An O atom (bonded to 3 Si at 1.80 to 1.86 Å; 4.7 Å from the defect's centre; 4.7 Å into the amorphous SiO2 from the other interface) at an O vacancy (charge +2; 4.6 Å into the amorphous SiO2 from the interface) in a stack of orthorhombic Hf0.5Zr0.5O2(100) slab supported on non-crystalline SiO2 was studied in PBEsol ΔSCF on HSE06 geometries (remark: atoms' shifts narrowly missed their lab check; one small model of the interface; the alloy is an ordered stand-in; atoms move off their sites), where its final-state component of the O 1s CLS vs. the same atom in the defect-free cell equals -0.46 eV.